First-principles data

Within harmonic transition-state theory on rev-vdW-DF2, the reaction Al(C2H5)2I* → Al(C2H5)2* + I* on Al-terminated γ-TiAl(110) (remark: this method missed its lab check on barriers; no saddle was found on the path; a reactant or product has no intact minimum; further bonds break past the saddle) is found to have a log10 of the reaction probability per collision from the gas (300 °C) of 0.0.
the reaction Ru(C2H5)Cp(CO)2* → RuCp(CO)2* + C2H5* on Ru(0001) precovered with 5.0 O per nm² (1.59 nm² of surface per periodic cell) was studied in harmonic transition-state theory on RPBE//rev-vdW-DF2 (remark: may be too fast, as any rise to the separated fragments isn't counted), where its log10 of the reaction probability per collision from the gas (300 °C, if the layer doesn't block it) equals -17.5.
Within harmonic transition-state theory on RPBE//rev-vdW-DF2, the reaction MoCp(CO)2(NO)* → Mo(cyclo[CCHCHCHCH])(CO)2(NO)* + H* on Mo(110) precovered with 1.1 (Cp) per nm² (1.75 nm² cell) (remark: the barrier may be too high, as the path starts above the reactants' lowest state; may be too fast, as any rise to the separated fragments isn't counted) is found to have a log10 of the reaction probability per collision from the gas (300 °C, if the layer doesn't block it) of 0.0.
the reaction Rh(acac)(cod)* → Rh(CH3C(O)CHC(CH2)O)(cod)* + H* on Rh(111) precovered with 5.7 NH per nm² (1.57 nm² cell, acac: acetylacetonate, cod: 1,5-cyclooctadiene) was studied in harmonic transition-state theory on rev-vdW-DF2 (remark: this method missed its lab check on clean surfaces' barriers; any barrier to entering the layer is left out; may be too fast, as any rise to the separated fragments isn't counted), where its log10 of the reaction probability per collision from the gas (300 °C, if the layer doesn't block it) equals -6.9.
HCHO* dissociation to HCO* and H* on Ir(111) with 1.9 preadsorbed methylcyclopentadienyl groups per nm² (1.61 nm² of surface per periodic cell) was studied in harmonic transition-state theory on rev-vdW-DF2 (remark: this method missed its lab check on clean surfaces' barriers; any barrier to entering the layer is left out; the saddle is mainly another motion than the bond's breaking), where its log10 of the reaction probability per collision from the gas (300 °C, if the layer doesn't block it) equals 0.0.
Within harmonic transition-state theory on rev-vdW-DF2, the decomposition of adsorbed MoO₂Cl₂ to adsorbed MoOCl₂ and adsorbed O on silicon-terminated tetragonal MoSi₂(112) with 16.9 extra silicon atoms preadsorbed per square nanometer (1.24 nm² of surface per periodic cell) (remark: this method missed its lab check on clean surfaces' barriers; the layer has a lower arrangement that the search missed; the saddle has no imaginary mode on a rigid slab; the surface itself rearranges; counts from the reactant's rearranged layer; the top may be too high, as its layer is in a higher form than the reactant's; the saddle is mainly another motion than the bond's breaking; may be too fast, as any rise to the separated fragments isn't counted; further bonds break past the saddle) is found to have a log10 of the reaction probability per collision from the gas (300 °C) of 0.0.
the reaction Al(hfac)I2* → AlI2* + hfac* on Al-terminated θ-CuAl2(001) (hfac: hexafluoroacetylacetonate) was studied in harmonic transition-state theory on optB88-vdW//rev-vdW-DF2 (remark: the same calculation in rev-vdW-DF2 missed its lab check on barriers), where its log10 of the reaction probability per collision from the gas (300 °C) equals 0.0.
Within harmonic transition-state theory on RPBE//rev-vdW-DF2, the reaction Al(C2H5)3* → Al(C2H5)2* + C2H5* on Al/Ni-terminated NiAl(110) precovered with 3.0 (Cp) per nm² (1.64 nm² of surface per periodic cell) (remark: may be too fast, as any rise to the separated fragments isn't counted) is found to have a log10 of the reaction probability per collision from the gas (300 °C, if the layer doesn't block it) of -29.8.